{"formula": "single Ru atom on free-standing monolayer 1H-MoS2 with a V_MoS3 vacancy complex (one Mo and three neighbouring S, cut from the upper face)", "case": "as-landed position, atom supplied from below", "xc": "r2SCAN+rVV10", "remark": "this method missed its lab check", "signed height from the midplane of the layer, positive above [Å]": -0.76}
{"formula": "clean Ru(0001)", "case": "reaction Hf(MeCp)2Me(OMe) → C14H19HfO* + H* (by C-H scission; Hf(MeCp)2Me(OMe) = methoxo(methyl)bis(methylcyclopentadienyl)hafnium) at a full inhibitor layer of 3-hexyne (bound by hexyne → C6H9* + ½ H2; 3.2 per nm²), cell footprint 1.57 nm²", "xc": "r2SCAN+rVV10", "partial charge of the reacting C atom at the transition state from Bader analysis [e]": 0.48, "partial charge of the reacting H atom at the transition state from Bader analysis [e]": -0.13}
{"formula": "otherwise clean Si0.5Ge0.5(001)-2×1, strained to the lattice of Si (−2.0%)", "case": "reaction BH2* → BH* + H* (decomposition of an adsorbed fragment; the group's H moves to a surface Si atom that is three or more bonds from its site, and its B atom bonds to a surface Si atom that is two bonds from its site) at the two atoms of one dimer (Si-BH2 and Si-H), 2.36 nm² cell", "xc": "r2SCAN+rVV10", "remark": "a state with two lone dangling bonds may have a lower, spin-polarized form; one random arrangement of the alloy; the surface rearranged as it relaxed", "difference in zero-point energy between products and reactants (products minus reactants) [eV]": 0.00}
{"formula": "amorphous InGaZnO_x (In/Ga/Zn molar ratio 4/1/1)", "case": "O atom (bonded to 4 In; 2.90 Å from the defect) at an O vacancy holding two H (charge +2; as one H on metal and a hydroxyl; the missing O was bonded to 3 In and 1 Zn; nearest metals Zn at 1.9 Å, In at 2.1 Å, In at 2.2 Å, In at 2.4 Å and In at 3.6 Å)", "xc": "LAK on r2SCAN geometries", "remark": "such values missed their lab check; a learned potential made the glass", "oxygen-17 quadrupolar coupling C_Q [MHz]": 1.34}
{"formula": "gaseous MnI(CO)2", "case": "name: dicarbonyliodomanganese", "xc": "ωB97M-V//ωB97X-D3(BJ)", "remark": "spin-contaminated", "anion relaxation energy (E_relaxed − E_neutral geometry) [eV]": -0.43}
{"formula": "the gas-phase reaction [AlH2I]2 → 2 AlH2I", "xc": "r2SCAN-D4//PBE0-D3(BJ)", "remark": "not checked against measurements", "ΔH_diss at 298 K [kJ mol⁻¹]": 133.7}
{"formula": "non-crystalline Al2O3 with 7.2 surface OH groups per square nanometer", "case": "reaction O-[C5H15N2Si]* + MoO2Cl2 → O-MoOCl2(O[C5H15N2Si])* at a full inhibitor layer of tris(dimethylamino)(methyl)silane (bound by SiMe(NMe2)3 + H* → SiC5H15N2* + C2H7N; 1.8 per nm²), supercell area 1.11 nm², p_gas = 10 Pa", "xc": "transition-state theory on rev-vdW-DF2//r2SCAN+rVV10", "remark": "not checked against measurements; one patch of a glass that a learned potential made; other bonds change too; the slab has a lower form; with estimated vibrations", "log10 of the rate constant from the adsorbed state in s⁻¹ at 400 °C": 3.8}
{"formula": "Co", "sg": "#225", "case": "freestanding nanowire (growth direction [111], diameter 0.56 nm), 14 atoms/cell, 300 K, I ∥ wire axis", "xc": "r2SCAN on rescaled PBEsol geometries", "remark": "not checked against measurements; a lower magnetic state may have been missed", "ballistic conductance [G₀]": 2.21, "specific ballistic conductance G_b/A [×10¹⁵ S/m²]": 0.687, "ballistic G/A as a fraction of the bulk value": 0.559, "conductivity relative to bulk at the same constant relaxation time": 0.502, "percentage of ballistic conductance carried by majority-spin electrons [%]": 67}
{"formula": "bare W(110)", "case": "tetrakis(ethylmethylamido)hafnium adsorbed, 1.13 nm² cell", "xc": "r2SCAN+rVV10", "remark": "crowded by its periodic images", "change in the surface-normal dipole moment per cell on adsorption, positive if its positive end is on the vacuum side [e Å]": 1.22, "change in work function upon adsorption [eV]": -1.94, "zero-point correction to the adsorption energy, ΔE_ZPE [eV]": 0.01, "ΔS_ads^harm at 250 °C, 1 bar [J/(mol K)]": -308}
{"formula": "amorphous In-Ga-Zn oxide (In:Ga:Zn = 1:1:2)", "case": "In atom (bonded to 6 O at 2.14 to 2.36 Å), defect-free, quenched sample 3", "xc": "LAK on r2SCAN geometries", "remark": "such values missed their lab check, which had only other elements; a learned potential made the glass", "¹¹⁵In quadrupolar coupling constant C_Q [MHz]": -187}
{"formula": "the reactant complex of the gas-phase ligand exchange RhH(CO)4 + AlCl3 → RhCl(CO)4 + AlHCl2", "case": "singlet", "xc": "ωB97M-V//ωB97X-D3(BJ)", "remark": "not checked against measurements", "enthalpy change from the free reactants at 298 K [kJ mol⁻¹]": -69.5}
{"formula": "gas-phase oxidative addition of CH3CH2I to RhCl(PF3) to form Rh(C2H5)ClI(PF3)", "xc": "ωB97X-D3(BJ)", "Hirshfeld stockholder charge of the first reactant's rhodium atom [e]": 0.35, "R_C–I (reacting bond in reactant 2) [Å]": 2.13, "BO_Mayer(C–I) of the reacting bond in reactant 2": 1.03, "Hirshfeld charge of the reacting C atom in the second reactant [e]": -0.08}